Computed values

* ZnPd2Hf3 [P4mm, tetragonal]: r2SCAN (remark: metallic, and in good metals electrons carry most of the heat) B/G 2.82, speed of longitudinal sound waves 4.11 km s⁻¹, transverse sound velocity 2.02 km s⁻¹, average acoustic velocity 2.26 km s⁻¹, characteristic Debye temperature Θ 257 K, minimum phonon thermal conductivity 0.66 W/m-K
* Ti5Si3B [P63/mcm, hexagonal]: r2SCAN (remark: metallic, and in good metals electrons carry most of the heat) B/G 1.32, speed of longitudinal sound waves 8.53 km s⁻¹, transverse sound velocity 5.24 km s⁻¹, average acoustic velocity 5.78 km s⁻¹, characteristic Debye temperature Θ 715 K, minimum phonon thermal conductivity 1.8 W/m-K
* Mn2YLaSi2C [Cm, monoclinic]: r2SCAN (remark: metallic, and in good metals electrons carry most of the heat) B/G 1.38, speed of longitudinal sound waves 5.73 km s⁻¹, transverse sound velocity 3.48 km s⁻¹, average acoustic velocity 3.85 km s⁻¹, characteristic Debye temperature Θ 439 K, minimum phonon thermal conductivity 1.0 W/m-K
* columbite cobalt niobate: r2SCAN+U B/G 2.28, speed of longitudinal sound waves 6.81 km s⁻¹, transverse sound velocity 3.58 km s⁻¹, average acoustic velocity 4.00 km s⁻¹, characteristic Debye temperature Θ 529 K, minimum phonon thermal conductivity 1.5 W/m-K